Q: What does r2SCAN give for polar orthorhombic HfO2 (space group 29) with cation-site Ca at 3.12% and compensating O vacancies on 1.56% of the O sublattice ((001)-oriented film at -3% biaxial strain, single Hf31CaO63 special quasirandom structure) (remark: not checked against measurements)?
A: The lattice constant a is 5.093 Å, the lattice constant b is 4.883 Å and the lattice constant c is 5.182 Å.

Task: estimate the transition-state theory on RPBE//r²SCAN+rVV10 result for the reaction O-SiMe3* + AlCl3 → O-AlCl2* + SiMe3Cl (inhibitor's displacement; following O-H* + SiMe3(NMe2) → O-SiMe3* + HNMe2; the grafted Si is bonded to one O of the surface) on α-cristobalite SiO2(101) with 4.9 single Si-OH groups per nm² (1.63 nm² supercell) (remark: not checked against measurements; a higher saddle may lie on the way; other bonds change too).
Answer: log10 of the rate of crossing the barrier in s⁻¹ (from the gas at 1 Torr, per free site, 300 °C) -6.1, log10 of the rate of crossing the barrier in s⁻¹ (from the gas at 1 Torr, per free site, 400 °C) -5.2, log10 of the rate constant of crossing the barrier in s⁻¹ (from the adsorbed state, 100 °C) -4.5, log10 of the rate constant of crossing the barrier in s⁻¹ (from the adsorbed state, 200 °C) -1.0, log10 of the rate constant of crossing the barrier in s⁻¹ (from the adsorbed state, 300 °C) 1.3 and log10 of the rate constant of crossing the barrier in s⁻¹ (from the adsorbed state, 400 °C) 2.9

Q: What does PBEsol (partly with r²SCAN force constants) + T-matrix and Boltzmann transport give for K on Ga's site in zinc-blende GaAs (F-43m) (charge -2, K relaxed off the site, no free-carrier scattering, 1e20 defects/cm³) (remark: the same calculation in r2SCAN missed its lab check on dopants that give free carriers; from a small supercell, whose images affect the defect strongly; rough, as an atom is too loosely held to be harmonic)?
A: The lattice thermal conductivity at 300 K (with only the defect's mass change) is 33.8 W/(m K).

Q: What does rev-vdW-DF2 give for CH3C(CH2)NCHCNC/δ-Ni2Si(100) (Ni-terminated, axes b < a < c)?
A: The net Bader charge on the adsorbate is -1.21 e, the work function change on adsorption (one adsorbate per 1.05 nm²) is -0.63 eV and the highest harmonic wavenumber of the adsorbate is 3120 cm-1.

Task: estimate the LAK + Boltzmann transport with a constant mean free path result for Hf6CoBi2 (P-62m, #189) (r2SCAN lattice parameters and atomic positions) (remark: not checked against measurements).
Answer: transverse orbital magnetoresistance Δρ/ρ (averaged over three axes, with field times mean free path at 100 T nm) 0.66 %, transverse orbital magnetoresistance Δρ/ρ (averaged over three axes, with field times mean free path at 1000 T nm) 27 %, longitudinal orbital magnetoresistance Δρ/ρ (averaged over three axes, with field times mean free path at 100 T nm) 0.40 % and longitudinal orbital magnetoresistance Δρ/ρ (averaged over three axes, with field times mean free path at 1000 T nm) 19 %

Task: estimate the rev-vdW-DF2 result for the elementary step Si2H6* + Br* → SiH3SiH2* + HBr* on hexagonal MoSi2(10-11) with Si termination.
Answer: Si-H distance in the transition state (breaking bond) 1.85 Å, H-Br distance in the transition state (forming bond) 1.76 Å, magnitude of the transition state's imaginary frequency (rigid slab) 632 cm-1, net Bader charge on the adsorbate in the transition state -0.26 e and zero-point correction to the forward barrier -0.12 eV

Q: What does ωB97M-V//ωB97X-D3(BJ) give for the gas-phase dissociative ionization e⁻ + AlMe2(NCO) → AlMe2⁺ + NCO + 2 e⁻ (remark: not checked against measurements)?
A: The thermochemical threshold energy at 0 K is 11.52 eV.

Task: estimate the TASK on r²SCAN geometries result for Si (Fd-3m) doped with 0.463 at.% substitutional In (2.3×10²⁰ cm⁻³) (periodic dopants in the neutral charge state, lattice vectors of the r2SCAN-relaxed undoped host, spin-orbit effects omitted) (remark: not checked against measurements).
Answer: Fermi level below the valence band edge (undoped host with as many holes in jellium) 0.133 eV

Q: What does HSE06 on r²SCAN geometries give for an In atom (neighbours O at 2.03, 2.18, 2.19, 2.20, 2.23 and 2.28 Å; nearest metal Ga at 3.11 Å; 4.41 Å from the defect) at an O vacancy holding one H (charge 0; as H on metal; the missing O was bonded to 2 In and 1 Ga; nearest metals In at 2.0 Å, Zn at 2.2 Å, Zn at 2.6 Å, Zn at 2.7 Å and Ga at 2.9 Å) in amorphous InGaZnO4 (cooled at 270 K/ps) (remark: a learned potential made the glass; it may ionize in a larger cell)?
A: The net s spin on the atom (in its PAW sphere) is 0.004 electrons, the net p spin on the atom (in its PAW sphere) is 0.002 electrons and the net d spin on the atom (in its PAW sphere) is 0.001 electrons.

Q: What does transition-state theory on optB88-vdW//r²SCAN+rVV10 (no better than guessing on published processes) give for the initial uptake of TiI4 with no inhibitor on H-terminated Si(100)-(2×1) (one H per dimer atom) vs. a-SiO2 (4.1 OH/nm²) (precursor partial pressure 10 Pa) (remark: r2SCAN+rVV10 missed its lab check on sticking probabilities; first steps on ideal surfaces, not a film's selectivity; one patch of a glass that a learned potential made; the limits are for a further step that takes 1 s or no time; the slab has a lower form; this approach missed its lab check on selectivity; uptake on SiO2 may be too low)?
A: The lower limit of log10 of the uptake rate on H-terminated Si over that on SiO2 (250 °C) is -15.0, the lower limit of log10 of the uptake rate on H-terminated Si over that on SiO2 (400 °C) is -11.5, the lower limit of log10 of the uptake rate on H-terminated Si over that on SiO2 (550 °C) is -9.2, the upper limit of log10 of the uptake rate on H-terminated Si over that on SiO2 (250 °C) is -9.1, the upper limit of log10 of the uptake rate on H-terminated Si over that on SiO2 (400 °C) is -6.9 and the upper limit of log10 of the uptake rate on H-terminated Si over that on SiO2 (550 °C) is -5.5.

Q: What does PBE0-D3(BJ) give for the gas-phase reaction Ta(NtBu)(NMe2)3 + NH3 → Ta(NtBu)(NH2)(NMe2)2 + HNMe2?
A: The magnitude of the transition state's imaginary frequency is 1242 cm-1, the N-H distance in the transition state (breaking bond) is 1.273 Å, the Ta-N distance in the transition state (breaking bond) is 2.240 Å, the N-H distance in the transition state (forming bond) is 1.305 Å and the Ta-N distance in the transition state (forming bond) is 2.264 Å.

Q: What does scalar-relativistic LDA give for an isolated pair of neutral Ru and Rh atoms (lowest electronic state found, spin-unrestricted) (remark: unlike r2SCAN's)?
A: The net number of unpaired spins (0.6 Å apart) is 3 and the net number of unpaired spins (1.8 Å apart) is 1.

Task: estimate the r²SCAN+rVV10 on rescaled rev-vdW-DF2 geometries result for Si-terminated Mo3Si(110) with one Mo atom 1.5 Å below the surface replaced by Sn (structural relaxation displaces tin from the site) (remark: the same calculation in rev-vdW-DF2 missed its lab check on pure metals).
Answer: substitution energy (Sn taken from solid α-Sn, Mo returned to solid Mo) 1.29 eV and segregation energy (from the like site 4.1 Å deep, negative if this site is favored) -1.66 eV

Q: What does r²SCAN on HSE06 geometries give for an O–H defect pair (O_N–H_i) in sinoite (disilicon dinitride oxide) (charge -1, spin 1/2, about C1 symmetry, nucleus: N with 3 Si at 1.72 to 1.81 Å, 3.58 Å from the atom with the most spin) (remark: this charge is never the stable one; in a test radical the isotropic part was over 25% off the all-electron value)?
A: The isotropic ¹⁴N hyperfine coupling a is 15.8 MHz and the axial ¹⁴N hyperfine coupling b (A∥ = a + 2b) is 0.84 MHz.

Q: What does PBEsol give for a random distribution of silicon vacancies in hafnium monosilicide (Pnma, #62) (c = 6.2/100 per lattice site, or 12% relative to Si sites only)?
A: The density of states at the Fermi level is 0.52 states/(eV atom).

Q: What does transition-state theory on r²SCAN+rVV10 give for the reaction C2H5S* + H2 → EtSH + H* at a full inhibitor layer of ethanethiol (bound by EtSH → C2H5S* + ½ H2; 5.9 per nm²) on clean Mo(110) (1.54 nm² supercell, gas pressure 10 Pa) (remark: this method missed its lab check on layers' densities and losses; with estimated vibrations)?
A: The Arrhenius activation energy of desorption of the gaseous product (250 °C) is 0.74 eV, the log10 of the prefactor of desorption of the gaseous product in s⁻¹ (250 °C) is 18.1 and the log10 of the rate constant of desorption of the gaseous product in s⁻¹ (250 °C) is 10.9.

Q: What does rev-vdW-DF2//r²SCAN+rVV10 give for the reaction H2O(g) → O(surface) + H2(g) on O-adsorbed Pt(111) (θ = 5.0 O/nm², initially adsorbate-free surface) (0.80 nm² supercell) (remark: r2SCAN+rVV10 missed its lab check; r2SCAN+rVV10's magnetism here may be an artefact)?
A: The mean reaction energy (from zero up to this coverage) is 1.29 eV.

Q: What does scalar-relativistic MP2 give for a pair of neutral O and P atoms in vacuum (lowest-energy state found, with respect to the isolated atoms) (remark: not checked against measurements)?
A: The interaction energy (0.1 Å apart) is 9044.5 eV, the interaction energy (0.125 Å apart) is 6354.8 eV, the interaction energy (0.15 Å apart) is 4703.7 eV, the interaction energy (0.2 Å apart) is 2834.6 eV, the interaction energy (0.25 Å apart) is 1817.6 eV and the interaction energy (0.3 Å apart) is 1206.5 eV.

Q: What does ωB97M-V/SMD//B3LYP-D4 give for the aqueous cleavage of the Si-C bond of SiF3-CH2SiH3 (a cluster model of SiC or SiCO) by HF2⁻ (3 further explicit waters, etchant at 1 mol/L, associative path) (remark: this method missed its lab check)?
A: The electronic energy of the reactant complex relative to the separated reactants is -26.3 kJ/mol, the electronic energy of the first transition state relative to the separated reactants (Si-F forms) is -28.4 kJ/mol, the electronic energy of the first intermediate relative to the separated reactants (adduct) is -67.3 kJ/mol, the electronic energy of the second transition state relative to the separated reactants (Si-F forms and H transfer) is -43.7 kJ/mol, the electronic energy of the second intermediate relative to the separated reactants (adduct) is -61.2 kJ/mol and the electronic energy of the third transition state relative to the separated reactants (Si-C breaks and 3 H transfers) is 39.5 kJ/mol.

Task: estimate the r²SCAN+rVV10 result for polar orthorhombic (Pca21) HfO2 with Si on 6.25% of the cation sites and uncompensated vacancies on 3.12% of the O sites (stress-free, one quasi-random Hf30Si2O62 cell).
Answer: effective coordination number of Si 5.4, mean bond length of Si 1.797 Å, effective coordination number of Hf 6.4, mean bond length of Hf 2.122 Å, effective coordination number of O 3.2 and mean bond length of O 2.083 Å

Q: What does r²SCAN with semicore states give for an O atom (bonded to 1 In, 1 Ga and 1 Zn at 1.86 to 2.20 Å) in amorphous multicomponent oxide with In, Ga and Zn cations in a mole ratio of 3:1:2 (pristine structure from quench run 4) (remark: such values missed their lab check; a learned potential made the glass)?
A: The quadrupole coupling C_Q of ¹⁷O is 5.44 MHz.

Task: estimate the transition-state theory on r²SCAN+rVV10 result for the reaction [S]* + Si2Cl6 → Cl* + [S]Si(SiCl3)Cl2* at a full inhibitor layer of butanethiol (bound by BuSH → C4H9* + S* + ½ H2; 2.7 per nm²) on clean W(110) (1.48 nm² supercell, gas pressure 10 Pa) (remark: not checked against measurements; an unconfirmed saddle; the product can fall back, so it assumes a further step that takes 1 s; the separated products may be too high; with estimated vibrations).
Answer: log10 of the net rate per site in s⁻¹, ignoring competing reactions (250 °C) -14.6, log10 of the net rate per site in s⁻¹, ignoring competing reactions (400 °C) -14.6 and log10 of the net rate per site in s⁻¹, ignoring competing reactions (550 °C) -14.5

Q: What does rev-vdW-DF2 on r²SCAN+rVV10 geometries give for one Fe atom on free-standing monolayer 1T-SnS2 with one S vacancy in the upper face (remark: not checked against measurements)?
A: The barrier to pass through the sheet from where it lands (from above) is 0.54 eV, the barrier to pass through the sheet from where it lands (from below) is 1.33 eV and the barrier to pass through the sheet from its deepest site is 1.75 eV.

Q: What does HSE06 give for a Ti atom occupying a Hf lattice site (Ti_Hf) in monoclinic hafnium(IV) oxide (P21/c, #14) (charge -2, spin 1, about C1 symmetry, nucleus: Ti with 7 O at 2.14 to 2.34 Å, part of the defect and with the most spin) (remark: not checked against measurements)?
A: The quadrupole coupling eQVzz/h of ⁴⁷Ti is -20.5 MHz and the field-gradient asymmetry η is 0.82.